Within r²SCAN+U, NpMo2O6 in P42/mnm is found to have an electrons per atom (filled shells, Np 6d) of 1.5, a band centre from the Fermi level (filled shells, Np 6d) of -5.34 eV, an electrons per atom (filled shells, Np 5f) of 3.7, a band centre from the Fermi level (filled shells, Np 5f) of -2.02 eV, an electrons per atom (filled shells, Mo 4d) of 3.8 and a band centre from the Fermi level (filled shells, Mo 4d) of -3.85 eV. Within r²SCAN+rVV10, CsAgZrTe3 in P21/m is found to have an electrons per atom (filled shells, Te 5s) of 1.8, a band centre from the valence band top (filled shells, Te 5s) of -11.16 eV, an electrons per atom (filled shells, Te 5p) of 4.7 and a band centre from the valence band top (filled shells, Te 5p) of -2.53 eV. C7H11MnN5O7 in P-1 was studied in r²SCAN+rVV10, where its electrons per atom (filled shells, Mn 3d) equals 5.2, its band centre from the valence band top (filled shells, Mn 3d) equals -1.55 eV, its electrons per atom (filled shells, C 2p) equals 2.0, its band centre from the valence band top (filled shells, C 2p) equals -6.79 eV, its electrons per atom (filled shells, O 2p) equals 4.8 and its band centre from the valence band top (filled shells, O 2p) equals -5.37 eV. Within r²SCAN, Rh2SiAs in Pmc21 is found to have an electrons per atom (filled shells, As 4p) of 3.3 and a band centre from the Fermi level (filled shells, As 4p) of -4.88 eV. Within r²SCAN, Sr6SnGe2 in Immm is found to have an electrons per atom (filled shells, Sn 5s) of 1.8, a band centre from the Fermi level (filled shells, Sn 5s) of -6.81 eV, an electrons per atom (filled shells, Sn 5p) of 4.1, a band centre from the Fermi level (filled shells, Sn 5p) of -1.47 eV, an electrons per atom (filled shells, Ge 4s) of 1.7 and a band centre from the Fermi level (filled shells, Ge 4s) of -7.74 eV. Sc2Rh3Al in Cmmm was studied in r²SCAN, where its electrons per atom (filled shells, Sc 3d) equals 1.8, its band centre from the Fermi level (filled shells, Sc 3d) equals -2.97 eV, its electrons per atom (filled shells, Rh 4d) equals 8.4, its band centre from the Fermi level (filled shells, Rh 4d) equals -3.06 eV, its electrons per atom (filled shells, Al 3p) equals 2.2 and its band centre from the Fermi level (filled shells, Al 3p) equals -3.69 eV. Within r²SCAN+rVV10, Cs3Cd2Br5Cl2 in I4/mmm is found to have an electrons per atom (filled shells, Cs 5p) of 6.0, a band centre from the valence band top (filled shells, Cs 5p) of -6.55 eV, an electrons per atom (filled shells, Cd 4d) of 10, a band centre from the valence band top (filled shells, Cd 4d) of -7.13 eV, an electrons per atom (filled shells, Br 4p) of 5.7 and a band centre from the valence band top (filled shells, Br 4p) of -1.14 eV. Within r²SCAN, Nb6SnBi in Pm-3 is found to have an electrons per atom (filled shells, Bi 6s) of 1.4, a band centre from the Fermi level (filled shells, Bi 6s) of -12.04 eV, an electrons per atom (filled shells, Bi 6p) of 3.3 and a band centre from the Fermi level (filled shells, Bi 6p) of -4.00 eV. Within r²SCAN, Sc2HfNi9 in P63/mmc is found to have an electrons per atom (filled shells, Sc 3d) of 2.0, a band centre from the Fermi level (filled shells, Sc 3d) of -2.40 eV, an electrons per atom (filled shells, Hf 5d) of 3.0, a band centre from the Fermi level (filled shells, Hf 5d) of -2.82 eV, an electrons per atom (filled shells, Ni 3d) of 8.8 and a band centre from the Fermi level (filled shells, Ni 3d) of -2.11 eV. U2Np3O10 in P-1 was studied in r²SCAN+U, where its electrons per atom (filled shells, U 6d) equals 1.4, its band centre from the valence band top (filled shells, U 6d) equals -5.16 eV, its electrons per atom (filled shells, U 5f) equals 2.7, its band centre from the valence band top (filled shells, U 5f) equals -1.20 eV, its electrons per atom (filled shells, Np 6d) equals 1.3 and its band centre from the valence band top (filled shells, Np 6d) equals -5.11 eV. BaAu2BiAs in P21/m was studied in r²SCAN+rVV10, where its electrons per atom (filled shells, Bi 6p) equals 3.6, its band centre from the Fermi level (filled shells, Bi 6p) equals -3.09 eV, its electrons per atom (filled shells, As 4s) equals 1.8, its band centre from the Fermi level (filled shells, As 4s) equals -11.16 eV, its electrons per atom (filled shells, As 4p) equals 4.1 and its band centre from the Fermi level (filled shells, As 4p) equals -3.38 eV. Cs2La2PaS6 in C2/m was studied in r²SCAN+rVV10, where its electrons per atom (filled shells, Cs 5p) equals 6.0, its band centre from the valence band top (filled shells, Cs 5p) equals -9.71 eV, its electrons per atom (filled shells, La 5d) equals 1.7, its electrons per atom (filled shells, La 4f) equals 0.2, its band centre from the valence band top (filled shells, La 4f) equals -2.82 eV and its electrons per atom (filled shells, Pa 6d) equals 2.3. C7H13N3O3 in P21 was studied in r²SCAN+rVV10, where its electrons per atom (filled shells, N 2p) equals 3.9 and its band centre from the valence band top (filled shells, N 2p) equals -4.83 eV. Within r²SCAN, V3CAs in Cmcm is found to have an electrons per atom (filled shells, As 4p) of 3.8 and a band centre from the Fermi level (filled shells, As 4p) of -4.89 eV. Within r²SCAN, BaIrIn5 in P4/mmm is found to have an electrons per atom (filled shells, Ba 5p) of 5.9, a band centre from the Fermi level (filled shells, Ba 5p) of -13.16 eV, an electrons per atom (filled shells, Ir 5d) of 8.2, a band centre from the Fermi level (filled shells, Ir 5d) of -2.32 eV, an electrons per atom (filled shells, In 5s) of 1.3 and a band centre from the Fermi level (filled shells, In 5s) of -5.17 eV. Within r²SCAN, Hf6AlSn2 in P-62m is found to have an electrons per atom (filled shells, Sn 5p) of 3.1 and a band centre from the Fermi level (filled shells, Sn 5p) of -2.73 eV. Rh2CuSn4 in R-3m was studied in r²SCAN, where its electrons per atom (filled shells, Sn 5p) equals 2.5 and its band centre from the Fermi level (filled shells, Sn 5p) equals -3.37 eV. ScHf3Zr6 in C2/m was studied in r²SCAN, where its electrons per atom (filled shells, Sc 3d) equals 1.7, its band centre from the Fermi level (filled shells, Sc 3d) equals -1.15 eV, its electrons per atom (filled shells, Hf 5d) equals 3.1, its band centre from the Fermi level (filled shells, Hf 5d) equals -1.44 eV, its electrons per atom (filled shells, Zr 4d) equals 3.1 and its band centre from the Fermi level (filled shells, Zr 4d) equals -1.42 eV. Within r²SCAN+U, orthorhombic NdMnO3 is found to have an electrons per atom (filled shells, Nd 5d) of 1.2, a band centre from the valence band top (filled shells, Nd 5d) of -4.22 eV, an electrons per atom (filled shells, Mn 3d) of 4.9, a band centre from the valence band top (filled shells, Mn 3d) of -4.24 eV, an electrons per atom (filled shells, O 2p) of 5.0 and a band centre from the valence band top (filled shells, O 2p) of -3.73 eV. Within r²SCAN+rVV10, PbInSe2 in Cm is found to have an electrons per atom (filled shells, Pb 6s) of 1.9, a band centre from the valence band top (filled shells, Pb 6s) of -7.77 eV, an electrons per atom (filled shells, Pb 6p) of 1.7, an electrons per atom (filled shells, In 5s) of 1.2, a band centre from the valence band top (filled shells, In 5s) of -5.39 eV and an electrons per atom (filled shells, In 5p) of 1.5. Ba2GeSi in P21/m was studied in r²SCAN, where its electrons per atom (filled shells, Si 3p) equals 3.5 and its band centre from the Fermi level (filled shells, Si 3p) equals -2.21 eV. C16H4F8S4 in P21/c was studied in r²SCAN+rVV10, where its electrons per atom (filled shells, F 2p) equals 4.9 and its band centre from the valence band top (filled shells, F 2p) equals -8.29 eV. C19H14IN in P-1 was studied in r²SCAN+rVV10, where its electrons per atom (filled shells, C 2p) equals 2.8, its band centre from the valence band top (filled shells, C 2p) equals -5.34 eV, its electrons per atom (filled shells, H 1s) equals 0.7, its band centre from the valence band top (filled shells, H 1s) equals -6.37 eV, its electrons per atom (filled shells, N 2p) equals 3.1 and its band centre from the valence band top (filled shells, N 2p) equals -6.85 eV. MgIrTlH6 in P312 was studied in r²SCAN, where its electrons per atom (filled shells, Ir 5d) equals 8.1, its band centre from the valence band top (filled shells, Ir 5d) equals -1.66 eV, its electrons per atom (filled shells, Tl 6s) equals 1.9, its band centre from the valence band top (filled shells, Tl 6s) equals -3.69 eV, its electrons per atom (filled shells, Tl 6p) equals 0.8 and its band centre from the valence band top (filled shells, Tl 6p) equals -2.94 eV. Ni3VTe4 in P-43m was studied in r²SCAN, where its electrons per atom (filled shells, Te 5p) equals 4.3 and its band centre from the Fermi level (filled shells, Te 5p) equals -3.41 eV. Mn6NiPdN2 in P4/mmm was studied in r²SCAN, where its electrons per atom (filled shells, Mn 3d) equals 5.5, its band centre from the Fermi level (filled shells, Mn 3d) equals -3.23 eV, its electrons per atom (filled shells, Ni 3d) equals 8.9, its band centre from the Fermi level (filled shells, Ni 3d) equals -1.62 eV, its electrons per atom (filled shells, Pd 4d) equals 9.4 and its band centre from the Fermi level (filled shells, Pd 4d) equals -3.21 eV. Ir2SnSi2 in I4/mmm was studied in r²SCAN, where its electrons per atom (filled shells, Ir 5d) equals 8.1, its band centre from the Fermi level (filled shells, Ir 5d) equals -3.97 eV, its electrons per atom (filled shells, Sn 5s) equals 1.6, its band centre from the Fermi level (filled shells, Sn 5s) equals -7.28 eV, its electrons per atom (filled shells, Sn 5p) equals 2.6 and its band centre from the Fermi level (filled shells, Sn 5p) equals -3.76 eV. Within r²SCAN+U, SrNi3Rh4O12 in Im-3 is found to have an electrons per atom (filled shells, Ni 3d) of 8.1, a band centre from the Fermi level (filled shells, Ni 3d) of -4.16 eV, an electrons per atom (filled shells, Rh 4d) of 7.0, a band centre from the Fermi level (filled shells, Rh 4d) of -3.47 eV, an electrons per atom (filled shells, O 2p) of 5.0 and a band centre from the Fermi level (filled shells, O 2p) of -4.27 eV. Within r²SCAN, CrCmS3 in Pnma is found to have an electrons per atom (filled shells, Cr 3d) of 4.7, a band centre from the valence band top (filled shells, Cr 3d) of -2.55 eV, an electrons per atom (filled shells, Cm 6d) of 1.9, an electrons per atom (filled shells, Cm 5f) of 7.1, a band centre from the valence band top (filled shells, Cm 5f) of -3.33 eV and an electrons per atom (filled shells, S 3p) of 4.6. Rb2ScSi4O10F in I4/m was studied in r²SCAN, where its electrons per atom (filled shells, Rb 4p) equals 6.0, its band centre from the valence band top (filled shells, Rb 4p) equals -8.37 eV, its electrons per atom (filled shells, Sc 3d) equals 1.1, its band centre from the valence band top (filled shells, Sc 3d) equals -2.90 eV, its electrons per atom (filled shells, Si 3p) equals 0.9 and its band centre from the valence band top (filled shells, Si 3p) equals -4.74 eV. C3H9BF3P in P21/m was studied in r²SCAN+rVV10, where its electrons per atom (filled shells, P 3p) equals 2.7, its band centre from the valence band top (filled shells, P 3p) equals -3.64 eV, its electrons per atom (filled shells, F 2p) equals 5.5 and its band centre from the valence band top (filled shells, F 2p) equals -3.71 eV. Within r²SCAN+U, Li5Ti2V5O12 in P1 is found to have an electrons per atom (filled shells, Ti 3d) of 2.0, a band centre from the valence band top (filled shells, Ti 3d) of -5.45 eV, an electrons per atom (filled shells, V 3d) of 3.4, a band centre from the valence band top (filled shells, V 3d) of -1.97 eV, an electrons per atom (filled shells, O 2p) of 5.1 and a band centre from the valence band top (filled shells, O 2p) of -5.23 eV.